DFT results

Task: estimate the PBE result for Sr2CuO3 (001) (#71) (18.8 Å film).
Answer: WF 2.00 eV

Q: What does r2SCAN give for a neutral Se vacancy (next to 3 W) in WMoSe4 (P-6m2) (24-atom cell, from the pure elements) (remark: doubtful: it includes the strain energy of another functional's geometry)?
A: The formation enthalpy is 3.38 eV.

Q: What does SevenNet-l3i5 (machine-learned potential) give for Cs2SiCl2F4 (I4/mmm) (remark: doubtful: it relaxed to a cell whose proportions differ from the given one's by over 8%)?
A: The bulk modulus B_0 is 11 GPa.

Task: estimate the PBEsol result for a nanosheet of BiSbTe3 (#160) (2 layers) (remark: doubtful).
Answer: valence band maximum below the vacuum level 4.85 eV

Task: estimate the revTPSS result for antimony on a lattice site in a sheet of P (12.5% Sb) (remark: doubtful).
Answer: valence band maximum below the vacuum level 6.06 eV

Q: What does LDA give for FeCoNi (100) (#12) (17.8 Å film)?
A: The WF is 5.40 eV.

Q: What does PBE+D3 give for a neutral nitrogen-site vacancy (site 1 of 2) in beta-Si3N4 (28-atom cell, Si-rich) (remark: doubtful: it includes the strain energy of another functional's geometry)?
A: The formation enthalpy is 3.79 eV.

Task: estimate the PBEsol result for a (10-11) film of AlB2 (about 12 Å thick).
Answer: calculated bandgap energy 0.00 eV

Q: What does PBE give for Ti2HfCN2 (#71)?
A: The mean atomic volume is 10.6 Å3/atom.

Q: What does EAM (force field) give for TiAu4 (110) (#87) (4.6 Å film)?
A: The E_surf is 1.15 J/m^2.

Q: What does PBEsol give for the (0001) surface of hcp Ni (P63/mmc) (14.1 Å film)?
A: The nearest-neighbor distance averaged over all atoms is 2.436 angstrom, the slab thickness between the outermost nuclei is 12.00 angstrom and the minimum nearest-neighbour distance is 2.431 angstrom.

Q: What does PET-OMat-S (machine-learned potential) give for a substitutional lead impurity at the bismuth site (site 3 of 3) in Bi3AlO6 (#146) (1 in 9)?
A: The substitution energy is 0.57 eV.